{"compound": "amorphous In-Ga-Zn oxide (In:Ga:Zn = 10:1:1)", "system": "In atom (bonded to 5 O; to 6 O without the defect; 2.30 Å from the defect) at an O vacancy (charge 0; the missing O was bonded to 4 In; nearest metals In at 1.9 Å, In at 2.1 Å, In at 2.3 Å, In at 2.3 Å and In at 3.4 Å)", "method": "HSE06 on r2SCAN geometries", "remark": "such values missed their lab check, which had only other elements; a learned potential made the glass", "C_Q(¹¹⁵In) [MHz]": 292}
{"compound": "amorphous InGaZnO4 generated with a cooling rate of 3 K/ps", "system": "In atom (bonded to 5 O; 3.21 Å from the defect) at interstitial H (charge +1; as a hydroxyl; nearest metals Zn at 2.6 Å, Ga at 2.6 Å, Zn at 2.7 Å, In at 2.8 Å and In at 3.2 Å)", "method": "LAK on r2SCAN geometries", "remark": "such values missed their lab check, which had only other elements; a learned potential made the glass; includes a lasting rearrangement of the glass", "C_Q(¹¹⁵In) [MHz]": 186}
{"compound": "amorphous indium zinc oxide with an atomic In:Zn ratio of 5:1", "system": "In atom (bonded to 6 O at 2.13 to 2.34 Å), defect-free, quenched sample 2", "method": "r2SCAN with semicore states", "remark": "such values missed their lab check, which had only other elements; a learned potential made the glass", "C_Q(¹¹⁵In) [MHz]": -109}
{"compound": "amorphous In-Ga-Zn oxide (In:Ga:Zn = 2:1:2)", "system": "In atom (with a share of the trapped electrons; neighbours O at 2.08, 2.12, 2.25 and 2.31 Å; nearest metal In at 2.93 Å; 2.76 Å from the defect) at interstitial H (charge -1; as a hydroxyl; nearest metals Zn at 2.4 Å, Ga at 2.5 Å, Ga at 2.6 Å, In at 2.8 Å and Ga at 2.8 Å)", "method": "HSE06 on r2SCAN geometries", "remark": "such values missed their lab check, which had only other elements; a learned potential made the glass; the structure isn't a minimum in HSE06; it may ionize in a larger cell; metals trap two of the electrons, and in HSE06 such forms are almost never as stable as charge +1; includes a lasting rearrangement of the glass; the sign means little, as η is near 1", "C_Q(¹¹⁵In) [MHz]": 220, "asymmetry ηQ of the quadrupole coupling tensor": 0.84}
{"compound": "amorphous In-Ga-Zn oxide (In:Ga:Zn = 4:1:1)", "system": "In atom (bonded to 5 O; to 6 O without the defect; 2.41 Å from the defect) at an O vacancy holding two H (charge +2; as one H on metal and a hydroxyl; the missing O was bonded to 3 In and 1 Zn; nearest metals Zn at 1.9 Å, In at 2.1 Å, In at 2.2 Å, In at 2.4 Å and In at 3.6 Å)", "method": "LAK on r2SCAN geometries", "remark": "such values missed their lab check, which had only other elements; a learned potential made the glass; the sign means little, as η is near 1", "C_Q(¹¹⁵In) [MHz]": -188}
{"compound": "In-Ga-Zn oxide (amorphous, 3:1:1 metal atomic ratio)", "system": "In atom (bonded to 6 O at 2.02 to 2.47 Å), defect-free, quenched sample 1", "method": "r2SCAN with semicore states", "remark": "such values missed their lab check, which had only other elements; a learned potential made the glass", "C_Q(¹¹⁵In) [MHz]": -425}
{"compound": "am-In2O3", "system": "In atom (bonded to 5 O; to 6 O without the defect; 3.49 Å from the defect) at interstitial H (charge -1; as a hydroxyl; nearest metals In at 2.4 Å, In at 2.5 Å, In at 2.6 Å, In at 2.8 Å and In at 3.1 Å)", "method": "HSE06 on r2SCAN geometries", "remark": "such values missed their lab check, which had only other elements; a learned potential made the glass; the structure isn't a minimum in HSE06; metals trap two of the electrons, and in HSE06 such forms are almost never as stable as charge +1; includes a lasting rearrangement of the glass", "C_Q(¹¹⁵In) [MHz]": -160}
{"compound": "In-Ga-Zn oxide (amorphous, 3:1:2 metal atomic ratio)", "system": "In atom (bonded to 5 O; 3.33 Å from the defect) at an O vacancy (charge +2; the missing O was bonded to 1 In, 1 Ga and 2 Zn; nearest metals Zn at 2.0 Å, Zn at 2.3 Å, In at 2.6 Å, Ga at 2.6 Å and In at 3.3 Å)", "method": "LAK on r2SCAN geometries", "remark": "such values missed their lab check, which had only other elements; a learned potential made the glass", "C_Q(¹¹⁵In) [MHz]": 247}
{"compound": "amorphous In-Ga-Zn oxide (In:Ga:Zn = 2:1:1)", "system": "In atom (bonded to 4 O at 2.04 to 2.11 Å), defect-free, quenched sample 7", "method": "r2SCAN", "remark": "such values missed their lab check, which had only other elements; a learned potential made the glass; the sign means little, as η is near 1", "C_Q(¹¹⁵In) [MHz]": 204, "asymmetry ηQ of the quadrupole coupling tensor": 0.93}
{"compound": "amorphous In-Ga-Zn oxide (In:Ga:Zn = 4:2:3)", "system": "In atom (with a share of the trapped electrons; neighbours O at 2.24, 2.24, 2.26 and 2.32 Å; nearest metal Zn at 2.72 Å; 2.08 Å from the defect) at an O vacancy (charge 0; the missing O was bonded to 3 In and 1 Zn; nearest metals Zn at 1.8 Å, In at 2.1 Å, In at 2.6 Å, In at 2.7 Å and Ga at 3.1 Å)", "method": "r2SCAN", "remark": "such values missed their lab check, which had only other elements; a learned potential made the glass", "C_Q(¹¹⁵In) [MHz]": -276, "asymmetry ηQ of the quadrupole coupling tensor": 0.45}
{"compound": "In-Ga-Zn oxide (amorphous, 5:1:6 metal atomic ratio)", "system": "In atom (bonded to 5 O at 2.09 to 2.18 Å), defect-free, quenched sample 1", "method": "r2SCAN", "remark": "such values missed their lab check, which had only other elements; a learned potential made the glass", "C_Q(¹¹⁵In) [MHz]": 120, "asymmetry ηQ of the quadrupole coupling tensor": 0.21}
{"compound": "amorphous In-Zn oxide (In:Zn = 1:1)", "system": "In atom (bonded to 5 O; to 6 O without the defect; 2.38 Å from the defect) at an O vacancy (charge +2; the missing O was bonded to 3 In and 1 Zn; nearest metals Zn at 2.1 Å, In at 2.4 Å, In at 2.6 Å, In at 2.7 Å and Zn at 2.8 Å)", "method": "r2SCAN", "remark": "such values missed their lab check, which had only other elements; a learned potential made the glass", "C_Q(¹¹⁵In) [MHz]": -123, "asymmetry ηQ of the quadrupole coupling tensor": 0.65}
{"compound": "amorphous indium gallium oxide with an atomic In:Ga ratio of 3:1", "system": "In atom (bonded to 5 O; to 6 O without the defect; 2.64 Å from the defect) at interstitial H (charge -1; as a hydroxyl; nearest metals In at 2.6 Å, In at 2.6 Å, In at 2.7 Å, Ga at 2.8 Å and Ga at 2.9 Å)", "method": "r2SCAN", "remark": "such values missed their lab check, which had only other elements; a learned potential made the glass; it may ionize in a larger cell; metals trap two of the electrons, and in HSE06 such forms are almost never as stable as charge +1", "C_Q(¹¹⁵In) [MHz]": 121, "asymmetry ηQ of the quadrupole coupling tensor": 0.67}
{"compound": "In-Ga-Zn oxide (amorphous, 2:2:1 metal atomic ratio)", "system": "In atom (bonded to 6 O; 2.64 Å from the defect) at interstitial H (charge +1; as a hydroxyl; nearest metals In at 2.3 Å, In at 2.6 Å, In at 2.7 Å, In at 2.7 Å and Ga at 3.0 Å)", "method": "HSE06 on r2SCAN geometries", "remark": "such values missed their lab check, which had only other elements; a learned potential made the glass; includes a lasting rearrangement of the glass", "C_Q(¹¹⁵In) [MHz]": -173}
{"compound": "In-Ga-Zn oxide (amorphous, 1:1:2 metal atomic ratio)", "system": "In atom (bonded to 6 O; to 5 O without the defect; 3.82 Å from the defect) at interstitial H (charge -1; as H on metal; nearest metals Zn at 1.5 Å, In at 2.0 Å, In at 3.3 Å, Zn at 3.6 Å and In at 3.7 Å)", "method": "r2SCAN", "remark": "such values missed their lab check, which had only other elements; a learned potential made the glass; usually not the lowest form at this charge; includes a lasting rearrangement of the glass", "C_Q(¹¹⁵In) [MHz]": -270, "asymmetry ηQ of the quadrupole coupling tensor": 0.45}